Simulation summary

crystal & symmetry & case & method & remark & result \\
\hline
amorphous SiO2 with 4.1 OH per nm² & - & band of the Si-O stretch of OH bonded to Si (mixed with the motion of the slab's own bonds; Si-O stretch of O bonded to Hf and Si; one mode per cell) at the reacting site before the step O-H* + (O)2HfCl2* → (O)3HfCl* + HCl (earlier: HfCl4 binds at O-H and loses Cl as HCl, then the grafted group loses Cl as HCl to another O-H), 1.5 nm² cell & rev-vdW-DF2 & one small patch, and a learned potential made the glass & mean bond length ⟨r⟩ of the stretching bonds 1.615 Å \\
Ge (germanium) & Fd-3m & germanium recoil atom, 4-fold coordinated by Ge, 144 atoms in the cell, 0 K, knock-on direction ≈3° from [110] and 37° from an outward bond vector, Ge atom 4.0 Å ahead and 0.2 Å off that line, one run with recoil energy 32.6 eV & r2SCAN molecular dynamics & - & number of Ge lattice sites left unoccupied 1; residual misplaced atom count (interstitial, shifted or anti-site) 1; like-atom replacement count 1; final PKA displacement 7.3 Å \\
YH⁺ + H + 2e⁻ channel in electron ionization of gaseous YH2 & - & - & B2GP-PLYP-D3(BJ)//ωB97X-D3(BJ) & not checked against measurements & 0 K thermochemical threshold energy 8.79 eV \\
H-terminated Si(100)-(2×1) (one H per dimer atom) & - & O atom (in O2S; bonded to S, and to Si of the surface) of reacted SO2 (inserted into a surface Si-Si bond), coverage 0.85 × 10¹⁴ cm⁻² & r2SCAN+rVV10 & other products may be lower & internuclear distance of the oxygen-sulfur bond 1.66 Å; length of the O-Si bond to the substrate 1.67 Å; height h above the top non-H atom of the adsorbate-free slab 1.2 Å \\
O impurity at an interstitial site in the Σ75 asymmetric GB of fcc Cu, θ = 52.2°, (3 -4 0)/(2 -11 10) & - & MLFF-screened site, rank 13 out of 96 counting from the most stable, areal solute concentration 1.04 atoms/nm² & r2SCAN + Landauer transport & this method missed its lab check on pure metals' clean boundaries; may depend on the cell's size; may not be converged & solute-induced increase in specific grain boundary resistance 0.111 fΩ m²; RA product 0.307 fΩ m²; average probability of electron reflection 26.4 %; area-normalised Landauer conductance, G/A 0.8600 ×10¹⁵ S/m² \\
isolated Mo adatom on 2 ML of pseudomorphic W on Ta(110) & - & - & transition-state theory on PBEsol with r2SCAN+rVV10's prefactor & not checked against measurements; the added element's arrangement is assumed & per-path rate constant for hopping in the lowest-barrier direction at 25 °C 0.0073 s⁻¹; per-path rate constant for hopping in the lowest-barrier direction at 100 °C 5.7 s⁻¹; per-path rate constant for hopping in the lowest-barrier direction at 250 °C 11000 s⁻¹; per-path rate constant for hopping in the lowest-barrier direction at 400 °C 740000 s⁻¹ \\
unsupported 9-cation-layer slab model of the (10-10) surface of α-Al2O3 (corundum, R-3c) & - & hkl relative to a 4.8 Å × 4.8 Å × 13.0 Å cell, unpassivated & r2SCAN on r2SCAN+rVV10 geometries & not checked against measurements & surface energy σ (mean of both faces) 2.40 J/m2; energy relative to the bulk α (corundum, R-3c) phase 513.0 meV per cation; magnitude of the vacuum-level step across the film 0.00 eV \\
N2H4 adsorbed on bare Ru(0001) & - & coverage 0.99 per nm², intact & vdW-DF2 & - & length of the shortest adsorbate-to-surface N-Ru bond 2.30 Å \\
GaAs (gallium monoarsenide) & F-43m & compression ∥ [110], all other σ_ij = 0 & DFT-r2SCAN & - & ε_trans along [001] at ε_axial = −12% 4.6 %; ε_trans along [001] at ε_axial = −14% 5.4 % \\
O diffusion along the coincidence interface of Rh(111) with two sheets of graphene & - & lattice-matched at 13:16 surface cells with a 13.9° twist, mismatch strain of -1.6% and -1.6% taken up by graphene & r2SCAN+rVV10 & the same calculation in r2SCAN missed its lab check; an idealized interface & E_m(O_i) along [-101] 0.82 eV; E_m(O_i) along [1-21] 0.82 eV \\
gaseous NH2I & - & name: iodoamine & ωB97M-V without VV10//ωB97X-D3(BJ) & - & μ 1.50 D \\
amorphous indium gallium zinc oxide with an atomic ratio of In:Ga:Zn = 2:2:1 & - & O atom (bonded to 3 In and 1 Ga; 2.87 Å from the defect) at interstitial H (charge -1; as a hydroxyl; nearest metals Ga at 2.3 Å, In at 2.7 Å, Ga at 2.9 Å, In at 2.9 Å and Ga at 2.9 Å) & HSE06 on r2SCAN geometries & such values missed their lab check; a learned potential made the glass; metals trap two of the electrons, and in HSE06 such forms are almost never as stable as charge +1 & ¹⁷O quadrupole coupling C_Q (eQV_zz/h) 2.52 MHz \\
Cl_Ni at the Σ3 (111)[1-10] STGB in CsCl-type NiAl & - & solute concentration at the boundary of 1 atom/0.57 nm² & RPBE & not checked against measurements & impurity segregation energy at the most favourable site with respect to a substitutional lattice site in bulk NiAl (negative = exothermic) -1.40 eV \\
reaction Al(CH3)3* → Al(CH3)2* + CH3* on Al-terminated RuAl(100) precovered with 1.9 tmm per nm² & - & 1.07 nm² cell, tmm: trimethylenemethane & RPBE//rev-vdW-DF2 & - & energy barrier for the surface reaction from the adsorbed initial state 1.10 eV; transition-state energy referenced to the vapour-phase reactant 0.93 eV; ΔΔE_TS (covered − clean, each vs. gas phase) 0.62 eV \\
electron-induced heterolysis MoO(OH)2 → MoO(OH)⁺ + OH⁻ in the gas phase & - & - & PBE0-D3(BJ)//ωB97X-D3(BJ) & not checked against measurements; a ground state's spin is unsure & 0 K thermochemical threshold energy 10.68 eV \\
electron-induced dipolar dissociation of gaseous GeHF2Cl into F⁻ and GeHFCl⁺ & - & - & B2GP-PLYP-D3(BJ)//ωB97X-D3(BJ) & not checked against measurements & 0 K thermochemical threshold energy 10.51 eV \\
rutile TiO2 with 1 Ba for Ti and 2 interstitial H in 16 formula units & - & lowest arrangement found, stress-free, space group P1, the ideal rutile cell's axes a ≤ b, single domain at 0 K and fixed strain & DFT-PBEsol & the same calculation in r2SCAN+rVV10 missed its lab check; the rutile cell is partly reconstructed; the rutile cell can't hold a distortion that may lower it; the cell is polar, so this may be a frozen ferroelectric's response; undoped rutile TiO2 comes out much too soft & orientationally averaged static dielectric constant 99.6; static dielectric constant ε_0 in the a direction 94.7; static relative permittivity along the b axis 94.1; c-axis static dielectric constant 110 \\
one K atom on suspended single-layer 1H-WS2 with one O substituting for S on the upper side & - & as adsorbed, incident from above, supercell with 81 atoms in the sheet & HSE06+rVV10 on r2SCAN+rVV10 geometries & the spin state depends on the k-mesh & energy of the highest occupied state referenced to the atom-side vacuum level -3.32 eV; lowest unoccupied eigenvalue aligned to the electrostatic vacuum potential on the atom's side -3.08 eV \\
H interstitial near the Si(001) interface with Si4O5N2 & - & depth 2.5 Å in Si (interface 2), bonded to 2 Si in charge state +1 and to 1 Si in charge state -1 & TASK & one site in one model; its depth differs with its charge; the same calculation in HSE06 missed its lab check & defect effective U parameter centered on charge state 0 -0.22 eV \\
Ir (iridium) & Fm-3m & freestanding (110) thin film (t = 0.68 nm), 5 atomic layers thick, top surface covered by an ordered oxygen overlayer at 9.5 atoms nm⁻², T = 300 K, current ∥ [001] & RPBE on rescaled r2SCAN geometries & not checked against measurements & ballistic-limit G/W 6.15 G₀/nm; ballistic conductance per unit area 0.693 ×10¹⁵ S/m²; (G_bal/A)/(G_bal/A)_bulk 0.345; (σ/τ)/(σ/τ)_bulk at equal constant τ 0.145 \\
amorphous InGaZnO4 & - & O atom (bonded to 1 In, 1 Ga and 2 Zn; 3.55 Å from the defect) at interstitial H (charge -1; as a hydroxyl; nearest metals Ga at 2.5 Å, Ga at 2.5 Å, Ga at 2.8 Å, Ga at 2.9 Å and In at 3.0 Å) & HSE06 on r2SCAN geometries & such values missed their lab check; a learned potential made the glass; metals trap two of the electrons, and in HSE06 such forms are almost never as stable as charge +1; includes a lasting rearrangement of the glass & ¹⁷O quadrupole coupling C_Q (eQV_zz/h) -2.76 MHz \\
clean platinum (111) surface & - & reaction MoCp2H2 → MoH(C5H5)2* + H* (MoCp2H2 = bis(cyclopentadienyl)dihydridomolybdenum), 1.07 nm² surface unit cell, gas-phase pressure of 10 Pa & transition-state theory on rev-vdW-DF2//r2SCAN+rVV10 & this method missed its lab check on sticking probabilities; its electronic state is in doubt; the adsorbed molecule has a nearly broken bond; with estimated vibrations & decadic logarithm of the rate coefficient in s⁻¹ for reaction out of the adsorbed state at 250 °C 4.8 \\
gas-phase dissociative electron attachment e⁻ + RhCp(C2H4)(CO) → RhCp(CO)⁻ + C2H4 & - & - & r2SCAN-D4//ωB97X-D3(BJ) & not checked against measurements & 0 K thermochemical threshold energy 0.53 eV \\
the reaction WO((CH3)3CN)* → WO* + (CH3)3CN* on W(110) & - & - & rev-vdW-DF2 & an earlier saddle may be higher & tungsten-carbon distance in the activated complex (bond being broken) 2.83 Å; imaginary frequency of the transition state (magnitude, rigid slab) 35 cm⁻¹; net adsorbate charge at the transition state from Bader analysis -1.43 e; change in forward activation energy on including zero-point energy -0.02 eV \\
aqueous Si–Ge cleavage reaction between OH⁻ and Si(OSiH3)(GeH3)2-GeH3 (a molecular model of SiGe with a native oxide overlayer) & - & 3 added explicit waters, c(etchant) = 1 mol/L, along the associative path & LC-ωPBE-D3(BJ)/SMD//B3LYP-D4 & this method missed its lab check; rough, as its top isn't a saddle; ωB97M-V's barriers for Ge and SiGe are far above those from measured etch rates & overall free-energy barrier ΔG‡ (25 °C, largest climb from the reactants or any earlier minimum) 38.4 kJ/mol; log10 of the reaction rate per bond in 1/s from the Eyring equation at 25 °C with 1 M etchant 6.1 \\
zinc-blende InP & F-43m & vacancy on In's site, charge -3, no free-carrier scattering & r2SCAN + T-matrix and Boltzmann transport & this method missed its lab check on dopants that give free carriers; the defect's scattering is probably a little low; the change in the bonds probably reaches beyond the atoms calculated; rough, as it's largely extrapolated to long waves; a lower structure may have been missed; this charge state may not be the stable one & κ_lat(300 K) at a defect concentration of 1×10²¹ cm⁻³ 5.63 W m-1 K-1 \\
OH adsorbate on a Mo/Si-terminated (110) slab of tetragonal MoSi2 & - & - & optB88-vdW//rev-vdW-DF2 & the same calculation in rev-vdW-DF2 missed its lab check & reaction energy of formation from gaseous H2O and gaseous H2 -0.91 eV \\
amorphous indium gallium zinc oxide with an atomic ratio of In:Ga:Zn = 2:1:2 & - & metal atom (of those within 4 Å) whose 1s level changes most at interstitial H (charge +1) & LAK ΔSCF on r2SCAN geometries & not checked against measurements; a learned potential made the glass; some sites aren't minima in HSE06; some sites include a lasting rearrangement of the glass & 1σ spread of the Zn 2p core-level binding-energy shift over 7 sites where that atom is Zn 0.24 eV \\
CHCC* → CH* + C2* on Ni(111) & - & - & rev-vdW-DF2 & not checked against measurements & reaction energy for separately adsorbed reactants and products 0.22 eV \\
SiI2N(CH3)2* dissociation to N(CH3)2* + SiI2* on Si-terminated WSi2(112) (tetragonal phase) & - & - & optB88-vdW//rev-vdW-DF2 & the same calculation in rev-vdW-DF2 missed its lab check & energy barrier for the surface reaction from the adsorbed initial state 0.12 eV \\
gaseous IrOBr4⁺ & - & singlet, rearranged, cation of: tetrabromooxoiridium & ωB97M-V//ωB97X-D3(BJ) & - & E_el(S = 1) − E_el(S = 0) 0.56 eV \\
amorphous In-Zn-O with In:Zn = 1:2 & - & O atom (bonded to 1 In and 3 Zn; 3.14 Å from the defect) at an O vacancy (charge 0; the missing O was bonded to 1 In and 3 Zn; nearest metals In at 1.9 Å, Zn at 2.0 Å, Zn at 2.5 Å, Zn at 2.6 Å and Zn at 3.3 Å) & DFT-r2SCAN & such values missed their lab check; a learned potential made the glass; the structure isn't a minimum in HSE06; includes a lasting rearrangement of the glass & ¹⁷O quadrupole coupling C_Q (eQV_zz/h) -2.14 MHz; η_Q 0.49 \\